DFT results

* Pt2B (P63/mmc): revPBE formation energy -0.19 eV/atom
* tolbachite (CuCl2) (C2/m): optB86b-vdW formation energy -0.68 eV/atom; vs observed: formation enthalpy -220.1 kJ/mol (298 K)
* Bi2Mo2O9 (P21/c): r2SCAN formation energy -1.86 eV/atom
* monoclinic Li2CO3: HSE06+D3 formation energy -2.02 eV/atom; vs observed: formation enthalpy -1215.9 kJ/mol (298 K)
* C15 Co2Ta (#227): MACE-MPA-0 (a learned potential that was trained on PBE), at its own relaxed structure and not DFT's formation energy -0.22 eV/atom
* LuSi (#63): r²SCANh formation energy -0.85 eV/atom
* Ti2Na2As2O (#139): rVV10 formation energy -1.28 eV/atom
* ErSi (#63): revTPSS formation energy -0.94 eV/atom